Simulation summary

Within r²SCAN, Mg at a Σ = 13 (431)[-111] symmetric tilt GB in face-centred cubic Cu (most stable site, one solute atom per 0.98 nm²) is found to have a shortest Mg-Cu distance from the solute of 2.59 Å, a Bader charge of the Mg solute of 1.59 e and a Voronoi volume of the Mg solute of 14.7 Å³.